MgTiCu4 in F-43m by DFT-PBEsol => density of states within about 0.4 eV of the Fermi level 0.684 states/eV per atom
NaBaZrNbO6 in F-43m, neutral Na interstitial, 30-atom cell, from the pure elements by DFT-r2SCAN => formation energy 1.01 eV
Ca2Fe2O4BrCl in Cm by PBEsol+DMFT => largest lasting moment of a d shell in the paramagnet 4.710 μB, largest instantaneous moment of a d shell 4.736 μB
SnSi7Ge8 in Amm2, neutral tin antisite on the silicon site (Sn_Si) (site 2 of 4), 32-atom cell by GW (G0W0 from r²SCAN) => computed widest gap near the Fermi level 0.760 eV, computed gap between filled and empty levels 0.760 eV
Ti2Nb2CN3(110) surface in P4mm, 8.7 Å film by DFT-r2SCAN => computed band gap 0.00 eV
orthorhombic lanthanum tantalate, palladium atom occupying a tantalum lattice site (Pd_Ta), 12.5% Pd by DFT-HSE06 (remark: doubtful: the cells may be in different spin or electronic states, so their differences needn't come from the stated change) => computed widest gap near the Fermi level 2.048 eV, computed gap between filled and empty levels 2.048 eV, largest spin moment on one atom 0.731 μB
Rb2AuCuTe2(100) surface in C2/m, 8.0 Å film by DFT-HSE06 => surface energy 0.06 J/m2
ZrTi3Au4 in P4mm, Hf substituting for Zr, 1 in 4 by DFT-r2SCAN => substitution energy -0.02 eV
Be2Hf in P6/mmm, As substituting for Be, 1 in 24 by MS2 => density of states within about 0.4 eV of the Fermi level 0.486 states/eV per atom
orthorhombic perovskite lanthanum gallate, niobium atom occupying a lanthanum lattice site (Nb_La), 1 in 8 by HISS => computed gap between filled and empty levels 3.005 eV, net spin moment of the cell 2 μB, largest spin moment on one atom 1.132 μB
PtAgGa2 in Pmc21 by DFT-r2SCAN => bulk modulus 108 GPa
InGa3P3As in R3m, (11-20) surface, 9.9 Å film by r²SCAN+D4 => electron affinity 4.18 eV
Hf2ZrC2N in P-3m1 by r²SCAN+SOC => density of states within about 0.2 eV of the Fermi level 0.153 states/eV per atom
B5SbAs4(11-20) surface in R3m, 5.2 Å film by DFT-HSE06 (remark: doubtful) => work function 5.62 eV
AuSn2Sb(11-20) surface in R3m, 6.2 Å film by PBEsol+D3(BJ) (remark: doubtful) => density of states within about 0.2 eV of the Fermi level 0.406 states/eV per atom
V2W5C2N5 in P3m1, molybdenum atom occupying a tungsten lattice site (Mo_W) (site 4 of 5), 20% Mo by PBEsol+DMFT => largest lasting moment of a d shell in the paramagnet 0.086 μB, largest instantaneous moment of a d shell 1.720 μB